Formula, Symmetry, System, Method, Remark, Result
Mg2Cd2S3Se, Cmmm, "Sb-on-Se substitution (Sb(Se)), -1% biaxial strain in the (010) plane ({001} in the parent tetragonal cell), 1/4 doping", PBE, -, "lattice parameter along the a axis 7.623 Å; b lattice parameter 11.09 Å; lattice parameter c 3.810 Å; doped-site bond distance d_avg, averaged over the 6 nearest neighbours 2.850 Å; volumetric strain based on volume per atom 0.857 %"
Be3FeCoZn3, P-4m2, -, LDA, -, lattice parameter along the a axis 3.443 Å; lattice parameter c 6.858 Å; theoretical density 6.904 g/cm³; mean nearest-neighbor separation 2.379 Å; mean nearest-neighbour (NN) distance of iron for a coordination number of 12 2.477 Å
monoclinic NaOH, -, "(010) facet, 5.1 Å thick film", PBE+D3(BJ), doubtful: it includes the strain energy of another functional's geometry, γ_surf 0.66 J m-2
Ni3Sn, Pmmn, "(100) facet, 4.2 Å thick film", PBEsol, -, vacuum work function 4.75 eV
Fe2PtPd, I4/mmm, "(100) facet, 3.8 Å thick film", PBEsol, -, net spin moment 1.74 μB per atom
Hf3TiC4, R-3m, -, PBE, -, D(E) averaged from about 0.4 eV below to about 0.4 eV above EF 0.158 states/eV per atom
D0a MoNi3, -, "(100) facet, 4.2 Å thick film", EAM (force field), -, γ_surf 1.64 J m-2
HfTi2TaSi8, Pm, -, r2SCAN, -, lattice parameter along the a axis 7.128 Å; b lattice parameter 3.598 Å; lattice parameter c 7.177 Å
InGa2PAs2, P3m1, "(11-20) facet, 8.1 Å thick film", PW91, -, electron affinity χ 3.97 eV
HfVO4, P21/c, "(001) surface, 15.3 Å film", r2SCAN, doubtful: it includes the strain energy of another functional's geometry, γ_surf 1.00 J m-2
NiAl, -, "(110) surface slab, roughly 8 Å in thickness, outermost Al sites occupied by Ga", LDA, -, D(E) averaged from about 0.2 eV below to about 0.2 eV above EF 0.528 states/eV per atom
LiRuGa2, Fm-3m, "(110) facet, 6.4 Å thick film", PBEsol, -, vacuum work function 4.40 eV